Simulation summary

Formula  Case  Functional  Remark  Result
polar orthorhombic (Pca21) ZrO2 with Ga on 12.5% of the cation sites and F on 6.25% of the anion sites  stress-free, one quasi-random Zr28Ga4O60F4 cell, single domain, axis 1 the long one and 3 along the polarization as counted from fluorite  r2SCAN  not checked against measurements; uncertain, as one strain is very soft  piezoelectric constant d31 -6.2 pm/V; piezoelectric constant d32 -3.5 pm/V; piezoelectric constant d15 -4.8 pm/V; piezoelectric constant d24 11.3 pm/V
an isolated pair of neutral Li and Sc atoms  lowest electronic state found, relative to the separate atoms  scalar-relativistic ωB97M-V  not checked against measurements  interaction energy (0.3 Å apart) 682.3 eV; interaction energy (0.35 Å apart) 473.9 eV; interaction energy (0.4 Å apart) 338.6 eV; interaction energy (0.45 Å apart) 249.2 eV; interaction energy (0.5 Å apart) 188.8 eV; interaction energy (0.6 Å apart) 116.2 eV
a-InGaZnO (In:Ga:Zn = 5:1:3)  O atom (bonded to 1 In, 1 Ga and 1 Zn; 3.92 Å from the defect) at interstitial H (charge +1; as a hydroxyl; nearest metals Ga at 2.4 Å, Zn at 2.5 Å, Zn at 2.6 Å, Zn at 3.1 Å and Ga at 3.2 Å)  HSE06 on r2SCAN geometries  such values missed their lab check; a learned potential made the glass; includes a lasting rearrangement of the glass  quadrupole coupling C_Q of ¹⁷O 5.07 MHz
perovskite-phase SrZrO3 with Ca occupying 4 of the Sr sites in 8 formula units  1 SQS cell, unstressed, sp. gr. Pm, a_pc ≤ b_pc ≤ c_pc  r2SCAN+rVV10  not checked against measurements  lattice constant a 4.047 Å; lattice constant b 4.052 Å; lattice constant c 4.059 Å; volume per formula unit 66.55 Å³